Simulation summary

formula	case	theory	remark	result	measured
orthorhombic MoP2(111)/cubic HfO2(110) interface	-	r2SCAN+rVV10	this method failed a lab check: work of separation	ideal work of separation 1.30 J/m2	-
In(101) on La2O3(0001) (A-type sesquioxide structure)	-	r2SCAN+rVV10 with HSE06 band edges	-	Schottky barrier to the conduction band 1.69 eV	-
bcc Ta(100)/cubic Mg3NF3(100) interface	-	r2SCAN+rVV10	this method failed a lab check: work of separation	ideal work of separation 1.31 J/m2	-
Pt in place of Mo at the interface of MoSi2(001) on Si(110)	1.59×10¹⁴ per cm²	DFT (r2SCAN)	a lone dopant may differ; an idealized interface; this method failed its lab check	n-type SBH modulation by the interfacial dopant, relative to the undoped contact 0.02 eV	-
GaSb/InAs on InAs(110)	-	HSE06 + SOC	-	CBM of the second layer relative to the first layer -0.946 eV; VBM of the first layer relative to the second layer 0.627 eV; calculated energy gap of the first layer 0.619 eV; calculated energy gap of the second layer 0.300 eV	the interface of GaSb with InAs: conduction band offset 0.92 eV (in size), valence band offset 0.51 eV (GaSb's edge is the higher, broken-gap lineup; from measured gap break plus InAs gap)
Tl(0001) deposited on Ta2C(0001) (anti-CdI2 structure)	-	r2SCAN+rVV10	-	ideal work of separation 2.21 J/m2; interfacial work of adhesion (bounded above by 2γ of the metal) 0.94 J/m2; Young contact angle θY 0 °; vertical distance across the interface 2.52 Å	-
Mg0.25Cd0.75S/Ge0.9375Si0.0625 interface, strained to MgS0.9375Te0.0625 (110)	-	HSE06 + SOC	-	VBM of the first layer relative to the second layer -2.066 eV; calculated energy gap of the first layer 2.575 eV; calculated energy gap of the second layer 0.583 eV	-
TaPt2–3C-SiC(001) interface	-	DFT (r2SCAN)	-	specific interface energy γi 1.57 J/m2	-
LaAl0.5Lu0.5O3/AgTa0.75Nb0.25O3 on LaAl0.5Lu0.5O3(001)	-	a dielectric-dependent hybrid + SOC	-	VBM of the first layer relative to the second layer -0.517 eV; calculated energy gap of the first layer 6.499 eV; calculated energy gap of the second layer 2.816 eV	-
Lu3Si5–Ga2AsSb(001) interface	-	DFT (r2SCAN)	-	specific interface energy γi 0.49 J/m2	-
C occupying the Si site at the SiO2/Si(110) boundary, graded model	0.8 x 10^14 cm^-2	DFT (r2SCAN)	an idealized interface; this method failed its lab check	ΔE_seg (bulk Si → interface) -0.47 eV; upward shift of the SiO2 band edges relative to silicon caused by the dopant 0.00 eV	-
hexagonal Al5C3N(0001)/trigonal TiS2(0001) interface	-	r2SCAN+rVV10	-	ideal work of separation 0.91 J/m2; shortest interfacial contact distance 2.52 Å; interfacial dipole energy -1.31 eV	-
F-43m BP(110) on Fm-3m HfO2(111)	-	r2SCAN+rVV10	-	ideal work of separation 1.58 J/m2; shortest interfacial contact distance 1.44 Å; interfacial dipole energy 1.43 eV	-
NiAl(110) deposited on V2C(110) (ζ-Fe2N structure)	-	r2SCAN+rVV10	-	ideal work of separation 3.71 J/m2; interfacial work of adhesion (bounded above by 2γ of the metal) 3.71 J/m2; vertical distance across the interface 1.66 Å	-
trigonal Sc2C(0001)/delafossite PtCoO2(0001) interface	-	r2SCAN+rVV10	-	ideal work of separation 6.30 J/m2; shortest interfacial contact distance 2.00 Å; contact potential -3.54 eV	-
PbSn0.75Zr0.25O3/BaTi0.25Hf0.75O3 interface, strained to BaTi0.25Hf0.75O3 (001)	-	a dielectric-dependent hybrid + SOC	-	VBM of the first layer relative to the second layer 0.778 eV; calculated energy gap of the first layer 3.408 eV; calculated energy gap of the second layer 4.409 eV	-
I-42d MgSiAs2(110) on I-42d AgAlS2(110), fit 2	-	r2SCAN+rVV10	-	work of separation W_sep 0.83 J/m2; shortest interfacial contact distance 2.22 Å; dipole at the interface -0.21 eV	-
P63/mmc MoTe2(0001) on P63mc CdS(10-10)	-	r2SCAN+rVV10	-	ideal work of separation 0.28 J/m2; shortest interfacial contact distance 3.35 Å; interfacial dipole energy -0.50 eV	-
amorphous Y0.7Al0.3O1.09N0.27 on monolayer WS2	-	DFT (r2SCAN)	a learned potential made the glass; this method failed its lab check	dielectric layer mass density 4.509 g/cm^3; optical dielectric constant of the insulator 3.971	-
trigonal Ge2Sb2Te5(0001)/trigonal La2O2Se(0001) interface	-	r2SCAN+rVV10	-	ideal work of separation 0.42 J/m2; shortest interfacial contact distance 3.53 Å; interfacial dipole energy 0.15 eV	-
film of CrB-type TaB(010) on rhombohedral Ba2NF(10-11)	-	r2SCAN+rVV10 with HSE06 band edges	this method failed a lab check: a barrier's change between two metals on one substrate	Schottky barrier to the conduction band -0.04 eV; Schottky barrier to the valence band 1.88 eV	-
Ta2Ti2O9 deposited on GaSb	-	DFT (r2SCAN)	a learned potential made the glass; this method failed its lab check	dielectric layer mass density 5.246 g/cm^3; optical dielectric constant of the insulator 4.205	-
film of tetragonal Pt3Ge(112) on orthorhombic Sb2S3(100)	-	r2SCAN+rVV10 with HSE06 band edges	this method failed a lab check: a barrier's change between two metals on one substrate	Schottky barrier to the conduction band 0.75 eV; Schottky barrier to the valence band 1.03 eV	-
orthorhombic TiGe2(111)/PbFCl-type LaSF(001) interface	-	r2SCAN+rVV10	-	shortest interfacial contact distance 2.46 Å; interfacial dipole energy -0.19 eV	-